tetragonal (P42/nmc) HfO2 with Sc on 6.25% of the cation sites and compensating vacancies on 1.56% of the O sites, clamped to the polar phase's (111) plane at 0% biaxial strain, in its own lowest orientation, one quasi-random Hf30Sc2O63 cell
functional: r²SCAN+rVV10
remark: the tetragonal cell is distorted, and is tetragonal only on average
volume per cation site: 33.25 Å³
mean in-plane stress (positive if tensile): 1.8 GPa

tetragonal (P42/nmc) phase of HfO<sub>2</sub> doped with Sr on 6.25% of cation sites, with 3.12% of the O sites vacant for charge compensation, epitaxially strained to the (111) plane of the polar phase at 0% biaxial strain, in its own lowest-energy orientation, single Hf<sub>30</sub>Sr<sub>2</sub>O<sub>62</sub> SQS
functional: r²SCAN+rVV10
remark: the tetragonal cell is distorted, and is tetragonal only on average
volume per cation site: 33.64 Å³
mean in-plane stress (positive if tensile): 1.4 GPa

B/Y co-substituted wurtzite AlN with cation-site fractions of 12.5% B and 12.5% Y, fully relaxed, one Al<sub>36</sub>B<sub>6</sub>Y<sub>6</sub>N<sub>48</sub> SQS, uniform switching through the layered hexagonal (P6_3/mmc) structure
functional: r²SCAN+rVV10
volume per cation site (at the transition state): 21.03 Å³
c/a ratio (at the transition state): 1.273
theoretical band gap (at the transition state): 2.85 eV

Sc-doped wurtzite AlN with Sc on 25% of cation sites, fully relaxed, one Al<sub>36</sub>Sc<sub>12</sub>N<sub>48</sub> SQS, uniform switching through the layered hexagonal (P6_3/mmc) structure
functional: r²SCAN+rVV10
volume per cation site (at the transition state): 21.38 Å³
c/a ratio (at the transition state): 1.293
theoretical band gap (at the transition state): 2.30 eV